DFT results

We ran PBEsol on OZr2 (P-3m1) (remark: without LO-TO splitting) and found that its highest optical phonon frequency at Γ is 407 cm^-1. When CaGa4V2 (I4/mmm) is calculated with PBEsol (remark: without LO-TO splitting), the highest optical phonon frequency at Γ is 277 cm^-1. When Pt4Ti3 (I4/mmm) is calculated with PBEsol (remark: without LO-TO splitting), the highest optical phonon frequency at Γ is 272 cm^-1. We ran r2SCAN on Cl4CuGa (I-4) ((001)-plane biaxial strain: +2%, cell clamped out of plane) (remark: without LO-TO splitting) and found that its highest optical phonon frequency at Γ is 356 cm^-1.